Calculated properties

| formula | space group | case | theory | remark | result |
|---|---|---|---|---|---|
| zinc-blende BAs | - | point defect Cr(B), charge +1, 2 unpaired electrons, no free-carrier scattering, 1e20 defects/cm³ | PBEsol (partly with r2SCAN force constants) + T-matrix and Boltzmann transport | the same calculation in r2SCAN missed its lab check on dopants that give free carriers; leaves out scattering by the defect's spin or reorientation; from a small supercell, whose images affect the defect strongly | mean inverse phonon lifetime at 1.5 THz from the defect mass difference alone 0.083 ns⁻¹; mean inverse phonon lifetime at 2 THz from the defect mass difference alone 0.30 ns⁻¹; mean inverse phonon lifetime at 3 THz from the defect mass difference alone 2.4 ns⁻¹; mean inverse phonon lifetime at 4 THz from the defect mass difference alone 16 ns⁻¹; mean inverse phonon lifetime at 6 THz from the defect mass difference alone 11 ns⁻¹; mean inverse phonon lifetime at 8 THz from the defect mass difference alone 4.4 ns⁻¹ |
| 4H-SiC | - | point defect Br(C), 4H polytype, hexagonal (h) C site, charge +3, no free-carrier scattering, 1e20 defects/cm³ | r2SCAN + T-matrix and Boltzmann transport | this method missed its lab check on dopants that give free carriers | mean inverse phonon lifetime at 2 THz from the defect mass difference alone 0.49 ns⁻¹; mean inverse phonon lifetime at 3 THz from the defect mass difference alone 3.2 ns⁻¹; mean inverse phonon lifetime at 4 THz from the defect mass difference alone 16 ns⁻¹; mean inverse phonon lifetime at 6 THz from the defect mass difference alone 260 ns⁻¹; mean inverse phonon lifetime at 8 THz from the defect mass difference alone 110 ns⁻¹; mean inverse phonon lifetime at 12 THz from the defect mass difference alone 66 ns⁻¹ |
| α-GaN | - | point defect Li(Ga), charge -2, no free-carrier scattering, 1e20 defects/cm³ | PBEsol (partly with r2SCAN force constants) + T-matrix and Boltzmann transport | the same calculation in r2SCAN missed its lab check on dopants that give free carriers | mean inverse phonon lifetime at 1 THz from the defect mass difference alone 0.037 ns⁻¹; mean inverse phonon lifetime at 1.5 THz from the defect mass difference alone 0.18 ns⁻¹; mean inverse phonon lifetime at 2 THz from the defect mass difference alone 0.54 ns⁻¹; mean inverse phonon lifetime at 3 THz from the defect mass difference alone 2.5 ns⁻¹; mean inverse phonon lifetime at 4 THz from the defect mass difference alone 7.9 ns⁻¹; mean inverse phonon lifetime at 6 THz from the defect mass difference alone 47 ns⁻¹ |
| ZB indium(III) phosphide | - | Er at the In position, neutral charge state, defect density 1×10²⁰ cm⁻³ | r2SCAN + T-matrix and Boltzmann transport | this method missed its lab check | mean inverse phonon lifetime at 0.5 THz from the defect mass difference alone 0.012 ns⁻¹; mean inverse phonon lifetime at 1 THz from the defect mass difference alone 0.32 ns⁻¹; mean inverse phonon lifetime at 1.5 THz from the defect mass difference alone 6.6 ns⁻¹; mean inverse phonon lifetime at 2 THz from the defect mass difference alone 16 ns⁻¹; mean inverse phonon lifetime at 3 THz from the defect mass difference alone 8.6 ns⁻¹ |
| 3C-GaP | - | point defect Ti(Ga), charge +1, no free-carrier scattering, 1e20 defects/cm³ | r2SCAN + T-matrix and Boltzmann transport | this method missed its lab check on dopants that give free carriers | mean inverse phonon lifetime at 0.5 THz from the defect mass difference alone 0.00089 ns⁻¹; mean inverse phonon lifetime at 1 THz from the defect mass difference alone 0.016 ns⁻¹; mean inverse phonon lifetime at 1.5 THz from the defect mass difference alone 0.093 ns⁻¹; mean inverse phonon lifetime at 2 THz from the defect mass difference alone 0.39 ns⁻¹; mean inverse phonon lifetime at 3 THz from the defect mass difference alone 5.3 ns⁻¹ |
| c-In₂O₃ | - | point defect Ga(In), S6-symmetric In site, neutral, 1e20 defects/cm³ | PBEsol (partly with r2SCAN force constants) + T-matrix and Boltzmann transport | the same calculation in r2SCAN missed its lab check | mean inverse phonon lifetime at 0.5 THz from the defect mass difference alone 0.0026 ns⁻¹; mean inverse phonon lifetime at 1 THz from the defect mass difference alone 0.041 ns⁻¹; mean inverse phonon lifetime at 1.5 THz from the defect mass difference alone 0.21 ns⁻¹; mean inverse phonon lifetime at 2 THz from the defect mass difference alone 0.76 ns⁻¹; mean inverse phonon lifetime at 3 THz from the defect mass difference alone 8.2 ns⁻¹; mean inverse phonon lifetime at 4 THz from the defect mass difference alone 16 ns⁻¹ |
| MgO | Fm-3m | Ni on Mg's site, charge +2, no free-carrier scattering, 1e20 defects/cm³ | HSE06 (partly with r2SCAN force constants) + T-matrix and Boltzmann transport | the same calculation in r2SCAN missed its lab check on dopants that give free carriers | mean inverse phonon lifetime at 2 THz from the defect mass difference alone 0.22 ns⁻¹; mean inverse phonon lifetime at 3 THz from the defect mass difference alone 1.5 ns⁻¹; mean inverse phonon lifetime at 4 THz from the defect mass difference alone 8.1 ns⁻¹; mean inverse phonon lifetime at 6 THz from the defect mass difference alone 150 ns⁻¹; mean inverse phonon lifetime at 8 THz from the defect mass difference alone 40 ns⁻¹; mean inverse phonon lifetime at 12 THz from the defect mass difference alone 18 ns⁻¹ |
| zinc indium gallium oxide (ZnInGaO₄) | R3m, #160 | point defect Si(Ga), ordered model, charge +1, no free-carrier scattering, 1e20 defects/cm³ | r2SCAN + T-matrix and Boltzmann transport | this method missed its lab check on dopants that give free carriers; the real, disordered material conducts heat much less well | mean inverse phonon lifetime at 0.5 THz from the defect mass difference alone 0.0020 ns⁻¹; mean inverse phonon lifetime at 1 THz from the defect mass difference alone 0.030 ns⁻¹; mean inverse phonon lifetime at 1.5 THz from the defect mass difference alone 0.15 ns⁻¹; mean inverse phonon lifetime at 2 THz from the defect mass difference alone 0.43 ns⁻¹; mean inverse phonon lifetime at 3 THz from the defect mass difference alone 0.78 ns⁻¹; mean inverse phonon lifetime at 4 THz from the defect mass difference alone 2.7 ns⁻¹ |